Task: estimate the HSE06 with spin-orbit coupling, on the junction's k-mesh result for orthorhombic Zn$_2$GaSbSe$_2$ in Imm2 (donors: 5, acceptors: 5, bias: 0.3).
Answer: computed junction material's electronic gap including spin–orbit effects 1.42 eV

Q: What does HSE06 with spin-orbit coupling, on the junction's k-mesh give for tetragonal Rb$_2$NaCaBiSe in P4/nmm (donors: 10, acceptors: 10, bias: 0.3)?
A: The computed junction material's electronic gap including spin–orbit effects is 1.27 eV.

Task: estimate the HSE06 with spin-orbit coupling, on the junction's k-mesh result for tetragonal Ag$_4$MgBeSi$_2$Se$_8$ in P$\bar{4}$ (donors: 10, acceptors: 10, bias: 0.3).
Answer: computed junction material's electronic gap including spin–orbit effects 2.23 eV